MgZn7Se8 (F-43m), Na on Mg's site, an ordered alloy by r²SCAN => Bader charge on Na for defect charge state q = -1 0.81 e